Simulation summary

With PBEsol, we obtain for Cs2SnPbF6 [P4/mmm, No. 123] an excess enthalpy over a mechanical mixture of Pm-3m CsPbF3 and Pm-3m CsSnF3 of 0.250 meV atom⁻¹.

With SevenNet-0 (machine-learned potential), we obtain for Cs4SnPb3F12 [Im-3m] (remark: doubtful: the cell and its end members may not have kept one structure) an excess enthalpy over a mechanical mixture of Pm-3m CsPbF3 and Pm-3m CsSnF3 of -0.808 meV atom⁻¹.